Computed values

Cd3SSe2 (space group R3, no. 146) by DFT (r2SCAN) → a 7.418 Å, c lattice constant 20.95 Å, crystal density 5.263 g cm⁻³, ⟨dNN⟩ 2.593 Å, average nearest-neighbor distance around Cd (CN = 4) 2.622 Å
FeB-type TiSi, (010) surface, t_film = 7.2 Å by DFT (PBEsol) → E_surf 2.19 J/m2